Calculated properties

an O vacancy near the interface of amorphous La2O3 on amorphous SiO2, 4.0 Å into the amorphous La2O3 from interface 2, at a site bonded to 4 La / r²SCAN (remark: one site in one model; a metastable level in HSE06; the defect moves or rebonds away from this site; not converged with the cell's size; a lower structure may be missing; the same calculation in HSE06 missed its lab check) / E$_t$ − E$_v$ (+2/+1), a-La$_2$O$_3$: 2.47 eV
an O vacancy with added N near the interface of amorphous La2O3 on amorphous HfO2, 0.5 Å into the amorphous HfO2 from interface 1 / TASK (remark: one site in one model; a metastable level in HSE06; the same calculation in HSE06 missed its lab check) / E$_t$ − E$_v$ (0/-1), a-La$_2$O$_3$: 0.20 eV